crystal  case  theory  remark  stable charge with the Fermi level at the VBM of Si0.75Ge0.25 [e]  stable charge with the Fermi level at the CBM of Si0.75Ge0.25 [e]
In on Si's site near the interface of HfO2/SiO2 on Si0.75Ge0.25(001) strained to Si  distance into Si0.75Ge0.25 from interface 1: 3.0 Å (upper (001) face of Si0.75Ge0.25, SiO2 overlayer)  HISS  one site in one model; shallow levels aren't counted  0.00  -1
a Ge vacancy near the interface of pseudomorphic Si0.75Ge0.25 on Si(001)  7.6 Å into the Si0.75Ge0.25 from interface 1, at a site bonded to 2 Ge + 2 Si  HISS  one site in one model; shallow levels aren't counted; a nearby site is lower; a lower state of another sort isn't counted  1  -2
interstitial H near the interface of SiO2 on Si0.75Ge0.25(001) strained to Si  8.3 Å into the Si0.75Ge0.25 from interface 1, bonded to 1 Ge + 1 Si at charge +1, bonded to 1 Si at charge -1  DFT-r2SCAN  one site in one model; shallow levels aren't counted  1  -1